r2SCAN meta-GGA gives LaO2 in Immm a heat of formation of -3.07 eV per atom.
DFT (PBEsol) predicts that a neutral Ta vacancy (site 2 of 2) in TiAlTa2C4 in P2/m (32-atom cell, from the pure elements) has an E_f of 7.34 eV.
HSE06 hybrid DFT gives a neutral Li vacancy in Li2HgSiSe4 in I-42m (32-atom cell) a theoretical largest energy gap near the Fermi level of 1.981 eV and a theoretical energy of the lowest unoccupied state relative to the highest occupied state of 0.000 eV.
r2SCAN meta-GGA gives CrPS₃Te in C2/m a directionally averaged hole effective mass (harmonic mean) of 0.893 mₑ and a maximum site-projected spin moment of 2.893 μB.
HSE06 hybrid DFT gives Cd₅STe₄ in I4̄m2 an average volume per atom of 33.2 Å³/atom.
HSE06 hybrid DFT gives the (100) surface of zinc antimonide (Zn₃Sb₂) in P1̄ (16.9 Å film) (remark: doubtful: it includes the strain energy of another functional's geometry) a surface energy γ of 0.32 J m⁻².
DFT (PBEsol) gives the (001) surface of BaAu2SiSe4 in I222 (8.2 Å film) a surface energy γ of 0.27 J m⁻².
HSE12s+SOC gives Ta₇Nb₇V₇C₁₂P₂ in P1 (close pair) (remark: doubtful: it includes the strain energy of another functional's geometry) an E_int of the pair (< 0 for attraction) of -1.365 eV.
DFT (PBEsol) predicts that substitutional W (WNi) in Ni (12.5% W) (remark: doubtful) has a total magnetization of the cell of 0.766 μB and a maximum site-projected spin moment of 0.387 μB.
HSE06 hybrid DFT predicts that Tl on the Sn site (TlSn) in cesium strontium tin sulfide (Cs₂SrSn₂S₄) in C2/m (1 in 6) (remark: doubtful: it includes the strain energy of another functional's geometry) has a ΔE_sub of 0.51 eV.
r2SCAN meta-GGA gives the Ta-Ir compound TaIr₅ in Cmmm a theoretical bandgap of 0.00 eV.
HISS gives a sheet of H2P2ZrO6 in P-3 (2 layers) a theoretical lowest direct bandgap of 7.407 eV and a directionally averaged hole effective mass (harmonic mean) of 2.307 mₑ.
r2SCAN-L gives neutral C at an interstitial site (Cᵢ) in Zr-Ni-Au-Al compound Zr₂NiAu₃Al₂ in P3m1 (32-atom cell, from the pure elements) (remark: doubtful: it includes the strain energy of another functional's geometry) an E_f of 0.53 eV.
HSE06 hybrid DFT gives Cu on the Zn site (CuZn) in Hf-Pd-Zn compound Hf₃Pd₃Zn₂ in P6₃/mcm (1 in 8) a ΔE_sub of 0.54 eV.
Measurements on SiS2 (Ibam) find a formation enthalpy of -250.6 kJ/mol (298 K). MACE-MPA-0 (machine-learned potential) gives tetragonal SiS₂ a heat of formation of -0.64 eV per atom.
r2SCAN meta-GGA gives a neutral Pt-on-W antisite (PtW) (next to 4 Ni and 8 W) in W-Pt-Ni compound W₆PtNi in P4/mmm (32-atom cell, from the pure elements) an E_f of -0.92 eV.
r2SCAN+rVV10+SOC predicts that Ru on the Nb site (RuNb) in Cr3Si-type Nb₃Si (1 in 24) has a density of states within about 0.4 eV of the Fermi energy of 0.897 states/eV per atom.
DFT (PBEsol) predicts that scandium aluminum germanide (ScAlGe) in I4/mmm has a heat of formation of -0.64 eV per atom.
DFT (PBEsol) gives a neutral As vacancy (site 4 of 4) in InGa4As4Sb in Cm (30-atom cell, from the pure elements) an E_f of 3.11 eV.
HSE06 hybrid DFT gives Mg2Cd4Y3Ag3 in Imm2 a heat of formation of -0.28 eV per atom.
DFT (PBEsol) gives the (110) surface of NaCl-type NdN (3.5 Å film) an E_vac − E_CBM of 1.62 eV.
r2SCAN+D3(BJ) predicts that the (100) surface of Cs₂SnBrI₃ in Immm (5.8 Å film) has an E_vac − E_CBM of 2.76 eV.
LAK gives a neutral Ca vacancy in CaGeO3 in R-3 (40-atom cell, from the pure elements) (remark: doubtful: it includes the strain energy of another functional's geometry) an E_f of 9.20 eV.
DFT (PBEsol) predicts that the (101) surface of Ca9In4 in I4/m (14.7 Å film) has a density of states within about 0.2 eV of the Fermi energy of 0.781 states/eV per atom.